First-principles data

Q: What does HSE give for oxygen vacancy in amorphous indium–gallium–zinc oxide (In:Ga:Zn atomic ratio 5:1:6) (remark: a learned potential made the glass; not checked against measurements)?
A: The standard deviation across sites of the minimum activation energy for a single vacancy jump, in the +2 charge state is 0.23 eV.

Task: estimate the rev-vdW-DF2 result for cyclo-C(CH2CH3)CH2CH2CHCHCH adsorbed on Mo(110).
Answer: shortest adsorbate-to-substrate C–Mo bond distance 2.13 angstrom, shortest adsorbate-to-substrate H–Mo bond distance 1.94 angstrom, largest C-C bond length inside the adsorbate 1.53 angstrom and C–H bond length in the adsorbate 1.17 angstrom

Q: What does r²SCAN give for F on O's site next to N on O's site in monoclinic HfO2 (P21/c) (in its lowest form at each charge) (remark: not checked against measurements)?
A: The relaxation volume in charge state 0 is 2.2 Å^3, the rate of change of formation energy with (001) in-plane biaxial tensile strain at charge 0 is -34 meV/% and the strain coefficient of the formation energy for uniaxial stress along [100], tension positive, charge state q = 0 is -26 meV/%.

Task: estimate the PBEsol ΔSCF on r²SCAN+rVV10 geometries result for a surface Ir atom (bonded to H and 9 Ir, and to Si of the adsorbate; 0.1 Å above the adsorbate-free surface's top heavy atom; one of 2 alike) beside reacted SiH2Cl2 (split into Cl2Si (on Ir) and 2 × H (on Ir)) on bare Ir(111) slab (adsorbed at a surface density of 0.98 × 10¹⁴ per cm²) (remark: its lab check passed, but had no case like this; other products may be lower).
Answer: Ir 4f7/2 binding energy (referenced to the Fermi level, calibrated to one measured line) 60.59 eV and Ir 4f7/2 core-level shift with respect to the substrate line -0.22 eV

Q: What does CCSD(T)//ωB97X-D3(BJ) give for GeFI2 → GeI2 + F (gas phase) (remark: not checked against measurements)?
A: The bond dissociation energy (BDE) at 0 K is 3.45 eV.

Task: estimate the LAK + Boltzmann transport with a constant mean free path result for hexagonal Ni6MgGe6 (P6/mmm, #191) (relaxed using the r2SCAN functional) (remark: not checked against measurements).
Answer: Δρ_⊥/ρ_0 (orbital, averaged over three axes, Bλ = 100 T·nm) 3.0 %, Δρ_⊥/ρ_0 (orbital, averaged over three axes, Bλ = 1000 T·nm) 69 %, longitudinal Lorentz-force magnetoresistance Δρ/ρ_0 (three-axis mean, B × mean free path = 100 T nm) 1.6 % and longitudinal Lorentz-force magnetoresistance Δρ/ρ_0 (three-axis mean, B × mean free path = 1000 T nm) 25 %

Task: estimate the DFT-LDA result for wurtzite Al0.83Sc0.17N with Lu on 8.33% of the cation sites (stress-free, one quasi-random Al36Sc8Lu4N48 cell) (remark: the same calculation in r2SCAN+rVV10 missed its lab check).
Answer: k_t² 18.3 %

Q: What does a collision-limit estimate on CCSD(T)//PBE0-D3(BJ) give for the gas-phase reaction [In(NCO)3]2 → 2 In(NCO)3 (remark: not checked against measurements)?
A: The upper bound on log10(k∞/s⁻¹) at 200 °C is -1.2, the upper bound on log10(k∞/s⁻¹) at 300 °C is 2.2 and the upper bound on log10(k∞/s⁻¹) at 400 °C is 4.7.